GaBNAs in No. 187; r2SCAN+rVV10 (remark: doubtful: the gap is so narrow that the bands may be inverted); conduction-band effective mass: 0.10 m_0
NaSnCl3 in No. 36; rVV10; conduction-band effective mass: 0.77 m_0
ZrSn3S6Se2 in No. 166; PBEsol; conduction-band effective mass: 0.44 m_0
InAl2Te3 in No. 12; r2SCAN+D3(BJ); conduction-band effective mass: 0.41 m_0
Ba2Sc2Ag2S4TeSe in No. 38; rMS-RPBEl; conduction-band effective mass: 0.97 m_0
Mg5ZnTe2SSe3 in No. 1; PBEsol; conduction-band effective mass: 0.18 m_0
BaN6 in No. 70; r2SCAN+D3(BJ); conduction-band effective mass: 0.82 m_0
La4Te3SeS2 in No. 6; r2SCAN+D3(BJ); conduction-band effective mass: 0.61 m_0
Pb4CdS3Se2 in No. 107; optB88-vdW (remark: doubtful: the gap is so narrow that the bands may be inverted); conduction-band effective mass: 0.19 m_0
In2Ga4Te3SSe2 in No. 8; rVV10; conduction-band effective mass: 0.17 m_0
SiPtO4 in No. 109; r2SCAN-L; conduction-band effective mass: 0.55 m_0
ordered ZnSe0.75Te0.25 in No. 156; TASK; conduction-band effective mass: 0.17 m_0
CuIn2SbSe2 in No. 119; HISS; conduction-band effective mass: 0.07 m_0
AgIrS2 in No. 160; PBEsol (remark: doubtful: the gap is so narrow that the bands may be inverted); conduction-band effective mass: 0.24 m_0
In3Al3As5Sb in No. 8; optB88-vdW; conduction-band effective mass: 0.04 m_0
RbCsPdC2 in No. 156; PBEsol; conduction-band effective mass: 0.50 m_0
ordered Mg0.75Zn0.25Se in No. 65; PBEsol; conduction-band effective mass: 0.24 m_0
Sr2Se3 in No. 109; r2SCAN; conduction-band effective mass: 0.40 m_0
CuCNTe in No. 160; PBEsol; conduction-band effective mass: 0.67 m_0
CsRbIn2O4 in No. 82; r2SCAN+D4; conduction-band effective mass: 0.36 m_0
Pb2HfZrO6 in No. 44; r2SCAN; conduction-band effective mass: 0.39 m_0
Sr2BN2H in No. 166; r2SCAN (remark: doubtful); conduction-band effective mass: 0.48 m_0
BePb3STe3 in No. 160; mBJ; conduction-band effective mass: 1.26 m_0
Na2LaBiSe4 in No. 10; LDA (VWN) (remark: doubtful); conduction-band effective mass: 0.24 m_0
K2Cd2F4BrCl in No. 107; r2SCAN; conduction-band effective mass: 0.43 m_0
Rb2SnHg2Te4 in No. 12; MS0 (remark: doubtful: the gap is so narrow that the bands may be inverted); conduction-band effective mass: 0.30 m_0
Sn3ZnO4 in No. 38; MS0; conduction-band effective mass: 0.36 m_0
Mg2CdZnO4 in No. 115; HSE06; conduction-band effective mass: 0.32 m_0
CsBe2Cl5 in No. 5; PBEsol; conduction-band effective mass: 0.45 m_0
KNaAu2Te2 in No. 38; r2SCAN+D3(BJ); conduction-band effective mass: 0.41 m_0
Au2GeO3 in No. 9; r2SCAN; conduction-band effective mass: 0.58 m_0
AgBSe2 in No. 9; LDA; conduction-band effective mass: 0.60 m_0